At the HSE06 level, Au substituting for Cu in TiCoNiCu in Pmmm (1 in 8) shows a density of states within about 0.4 eV of the Fermi level of 0.223 states/eV per atom.